{"compound": "Na4HgF7", "space_group": "Cm", "method": "r2SCAN meta-GGA", "E_form [eV atom⁻¹]": -2.3}
{"compound": "Ti2V4C3S3", "space_group": "C2/c", "method": "r2SCAN meta-GGA", "E_form [eV atom⁻¹]": -1.0}
{"compound": "CrPd2Pt", "space_group": "P4/mmm", "method": "r2SCAN meta-GGA", "E_form [eV atom⁻¹]": -0.2}
{"compound": "intermetallic Eu2Sn", "space_group": "P63/mmc", "method": "r2SCAN meta-GGA", "E_form [eV atom⁻¹]": -0.7}
{"compound": "Ge1 Te1 Ti1", "space_group": "P4/nmm", "method": "r2SCAN+rVV10", "E_form [eV atom⁻¹]": -0.6}
{"compound": "K2NaNpO4", "space_group": "P2/m", "method": "r2SCAN meta-GGA", "E_form [eV atom⁻¹]": -2.5}
{"compound": "copper manganese vanadium oxide Cu3MnV4O14", "space_group": "P1", "method": "r2SCAN+U", "E_form [eV atom⁻¹]": -1.9}
{"compound": "YPdZn", "space_group": "Cmcm", "method": "r2SCAN meta-GGA", "E_form [eV atom⁻¹]": -0.8}
{"compound": "nickel rhodium telluride NiRhTe4", "space_group": "C2/m", "method": "r2SCAN+rVV10", "E_form [eV atom⁻¹]": -0.4}
{"compound": "intermetallic Sc6RhPd5", "space_group": "Cmmm", "method": "r2SCAN meta-GGA", "E_form [eV atom⁻¹]": -0.9}
{"compound": "C12H24Si3", "space_group": "Fdd2", "method": "r2SCAN+rVV10", "E_form [eV atom⁻¹]": -0.1}
{"compound": "silver scandium tin telluride AgScSnTe3", "space_group": "Cmcm", "method": "r2SCAN+rVV10", "E_form [eV atom⁻¹]": -0.6}
{"compound": "silver uranium sulfide Ag2U3S8", "space_group": "C2/m", "method": "r2SCAN+rVV10", "E_form [eV atom⁻¹]": -1.2}
{"compound": "intermetallic Au3ZnGa", "space_group": "P21/m", "method": "r2SCAN meta-GGA", "E_form [eV atom⁻¹]": -0.1}
{"compound": "intermetallic ZrMn3Ni12", "space_group": "P4/mmm", "method": "r2SCAN meta-GGA", "E_form [eV atom⁻¹]": -0.2}
{"compound": "sodium barium iron nitride NaBa2Fe2N3", "space_group": "C2/c", "method": "r2SCAN meta-GGA", "E_form [eV atom⁻¹]": -0.5}
{"compound": "CeAgSb2", "space_group": "P4/nmm", "method": "r2SCAN+rVV10", "E_form [eV atom⁻¹]": -0.8}
{"compound": "C6H2NF5", "space_group": "Cc", "method": "r2SCAN+rVV10", "E_form [eV atom⁻¹]": -0.7}
{"compound": "P2 Pd7 Te1", "space_group": "I4/mmm", "method": "r2SCAN meta-GGA", "E_form [eV atom⁻¹]": -0.4}
{"compound": "YbO(OH)", "space_group": "Pnma", "method": "r2SCAN meta-GGA", "E_form [eV atom⁻¹]": -2.6}
{"compound": "barium palladium bismuth antimonide Ba2Pd4BiSb3", "space_group": "P-4m2", "method": "r2SCAN+rVV10", "E_form [eV atom⁻¹]": -0.8}
{"compound": "intermetallic VFeAu", "space_group": "I4mm", "method": "r2SCAN meta-GGA", "E_form [eV atom⁻¹]": -0.1}
{"compound": "AmCl3", "space_group": "P63/m", "experimental value": "formation enthalpy = -249.2 kcal/mol (298 K)", "method": "r2SCAN meta-GGA", "E_form [eV atom⁻¹]": -2.3}
{"compound": "barium gold antimonide Ba5Au2Sb", "space_group": "I4/mcm", "method": "r2SCAN meta-GGA", "E_form [eV atom⁻¹]": -0.8}
{"compound": "scandium palladium germanide Sc4Pd3Ge", "space_group": "R-3m", "method": "r2SCAN meta-GGA", "E_form [eV atom⁻¹]": -0.9}
{"compound": "intermetallic CoBe", "space_group": "Pm-3m", "method": "r2SCAN meta-GGA", "E_form [eV atom⁻¹]": -0.2}
{"compound": "As1 Cr2 K2 Se6", "space_group": "C2/m", "method": "r2SCAN+rVV10", "E_form [eV atom⁻¹]": -0.9}
{"compound": "copper nickel oxide CuNi9O10", "space_group": "P-1", "method": "r2SCAN+U", "E_form [eV atom⁻¹]": -1.2}
{"compound": "K2 Nb1 O15 Si6", "space_group": "P-1", "method": "r2SCAN meta-GGA", "E_form [eV atom⁻¹]": -2.9}
{"compound": "europium niobium vanadium oxide Eu2NbVO6", "space_group": "P21/c", "method": "r2SCAN+U", "E_form [eV atom⁻¹]": -3.2}
{"compound": "intermetallic Ti6NbCo5", "space_group": "Immm", "method": "r2SCAN meta-GGA", "E_form [eV atom⁻¹]": -0.3}
{"compound": "Ti2Mn2Ir2GaGe", "space_group": "P-4m2", "method": "r2SCAN meta-GGA", "E_form [eV atom⁻¹]": -0.6}